DFT results

Compound & Space group & System & Theory & Result \\
\hline
chromium(II) orthosilicate & #70 & -3% uniaxial strain along [001] & PBE & distance from Si to its farthest first-shell neighbor 1.646 Å; mean strain normal to the load axis 1.750 % \\
TiSi2GeO8 & #2 & at 16 GPa & r²SCAN & distance from Si to its farthest first-shell neighbor 1.801 Å; relative volume change -5.122 % \\